Calculated properties

Task: estimate the ωB97M-V//ωB97X-D3(BJ) result for gaseous Pd(NH2)(hfac)⁻ (anion of: amido(hexafluoroacetylacetonato)palladium).
Answer: ground-state 2S + 1 value 2

Q: What does ωB97M-V//ωB97X-D3(BJ) give for gaseous V(N(CH3)2)4?
A: The 2S + 1 of the lowest-energy spin state is 2.

Task: estimate the ωB97M-V//ωB97X-D3(BJ) result for gaseous Cr(NH2O)(OH)Cl2.
Answer: 2S + 1 of the lowest-energy spin state 3